{"formula": "the second transition state in the aqueous cleavage of the Hf-N bond of HfF3-NH2 (a cluster model of the oxidised surface of a nitride of Hf) by F⁻", "case": "3 further explicit waters, etchant at 1 mol/L, a path on which the metal first binds the new group; at this point: Hf-N breaks", "xc": "B3LYP-D4/C-PCM", "Hf-N distance (bond to the leaving group) [Å]": 3.061, "magnitude of the imaginary frequency [cm-1]": 126}